Calculated properties

We ran DFT-PBEsol on ordered Al<sub>1.5</sub>Ga<sub>0.5</sub>CO (Fmm2) (-0.8% uniaxial strain along [010]) and found that its lowest optical phonon at the zone centre (negative if imaginary) is 172.2 cm⁻¹.
We ran PET-MAD-S 1.6 (machine-learned potential) on chalcopyrite CuGaSe<sub>2</sub> and found that its formation energy is -0.58 eV per atom. In experiments on it, the formation enthalpy is -316.6 kJ/mol.
We ran hybrid DFT (HSE06) on Cd<sub>2</sub>SrAs<sub>2</sub> (P-3m1) and found that its computed band gap is 0.88 eV.
When BaGa2SeSTe2 (Ama2, #40) is calculated with PET-MAD-S 1.6 (machine-learned potential), the shear modulus (Hill average) is 15.35 GPa, the Young's modulus (Hill average) is 38.79 GPa, the highest zone-centre vibration of the computed cell is 337.8 cm⁻¹, the energy of mixing from BaGa2Se2Te2 and BaGa2S2Te2 in the Cccm structure is 1.038 meV/atom, the Poisson's ratio (Hill average) is 0.263 and the longitudinal speed of sound in a polycrystal is 3.171 km/s.
We ran AM05 on ordered NiGa<sub>0.5</sub>Al<sub>0.5</sub> (P6<sub>3</sub>/mmc) (remark: doubtful: it includes the strain energy of another functional's geometry) and found that its formation energy is -0.48 eV per atom.
When K<sub>2</sub>PtS<sub>2</sub> (Immm) is calculated with PBEsol on HSE06 bands + spin-orbit coupling, the electron mobility at 300 K (mean over directions) is 12.71 cm²/(V s).
When ordered Zn<sub>0.6</sub>Cd<sub>0.4</sub>S<sub>0.4</sub>Te<sub>0.6</sub> (Cm) is calculated with hybrid DFT (HSE06), the computed band gap is 1.46 eV.
When Mg2Zn3O5 (Imm2) is calculated with HSE06+BSE, the refractive index at 589 nm with excitons is 2.005.
We ran DFT-PBEsol on Sc<sub>4</sub>As<sub>3</sub>Se (Pm-3m) and found that its Poisson's ratio (Hill average) is 0.236, its longitudinal speed of sound in a polycrystal is 5.849 km/s, its transverse speed of sound in a polycrystal is 3.437 km/s and its elastic Debye temperature is 419.8 K.
When GeSbS<sub>3</sub> (R3m) is calculated with rVV10, the formation energy is -0.30 eV per atom.
We ran DFT-PBEsol on TaNb<sub>2</sub>MoP<sub>4</sub> (P3m1) and found that its volume is 15.2 Å³ per atom.
When CdZn3Se3Te (P3m1) is calculated with optPBE-vdW, the computed band gap is 0.00 eV.